DFT results

DFT (r2SCAN) predicts that HfO2 [Pca21] (-2% uniaxial strain along [010]) has a lattice parameter along the a axis of 5.256 Å, a unit-cell edge length b of 4.908 Å, a c of 5.061 Å, a density ρ of 10.71 g/cc, a mean nearest-neighbour distance of 2.041 Å and a minimum first-shell coordination distance d_min of Hf of 2.011 Å. Experiment gives unstrained HfO2 (tetragonal, P42/nmc) a density of 10.01 g/cm³ (theoretical density).
DFT (r2SCAN) gives Zn3CaSeTe3 [R3m] (2 GPa) (remark: without LO-TO splitting) a highest optical phonon frequency at Γ of 247 cm^-1.
hybrid DFT (HSE06) gives Zn2La2AsSbO2 [P4mm] a calculated E_g^dir of 0.858 eV.
WC gives PdIr2Y3 [P4/mmm] (remark: doubtful) a DOS within ~0.2 eV of E_F of 0.489 states/eV per atom.
DD-PBE0+SOC predicts that NbCsCl6 [R-3] (2 GPa) has a calculated E_g^dir of 4.437 eV.
r²SCAN+D3(BJ)-ATM predicts that LuLaO3 [Pmn21] has a mean high-frequency relative permittivity of 4.647 and a static refractive index n(0) averaged over directions of 2.156.
DFT (r2SCAN) gives BiLiSr [P-6m2] a calculated energy band gap of 0.5 eV.
GW (G0W0 from r²SCAN) gives TlOCl [Pmmn] a calculated energy band gap of 1.6 eV.